Computed values

1. amorphous HfO2 with 6.7 OH per nm², surface Hf atom (bonded to 6 O, and to Cl of the adsorbate; 3.1 Å below the adsorbate-free surface's top heavy atom) beside intact adsorbed InCl3, coverage 0.84 per nm²: r2SCAN+rVV10 (remark: one small patch, and a learned potential made the glass) shortest bond length Hf-O 2.03 Å, longest bond length Hf-O 2.23 Å, bond length Hf-Cl (to the adsorbate) 2.67 Å